- CaTiTeO6 in P312: r2SCAN hole effective mass mh* harmonically averaged over directions 5.563 m₀
- monoclinic SnK2Cl2I4 in No. 12: rev-vdW-DF2 hole effective mass mh* harmonically averaged over directions 0.894 m₀
- CsBiTe2 in R-3m: PBEsol (remark: doubtful) hole effective mass mh* harmonically averaged over directions 0.623 m₀
- rhombohedral GaIn6P4As3 in No. 160: r²SCAN+D3(BJ)-ATM hole effective mass mh* harmonically averaged over directions 0.120 m₀
- trigonal SrMg2SbBi in No. 156: GLLB-SC hole effective mass mh* harmonically averaged over directions 0.221 m₀
- monoclinic V2CdCaO7 in No. 5: LDA (remark: doubtful) hole effective mass mh* harmonically averaged over directions 3.282 m₀
- tetragonal CdMg4Te5 in No. 119: TM hole effective mass mh* harmonically averaged over directions 0.434 m₀
- orthorhombic InIrS in No. 31: PBEsol hole effective mass mh* harmonically averaged over directions 0.578 m₀, GH 71.65 GPa, Hill-averaged Young's modulus 182.3 GPa, Poisson's ratio (Voigt–Reuss–Hill average) 0.272, polycrystalline longitudinal sound velocity 4.679 km/s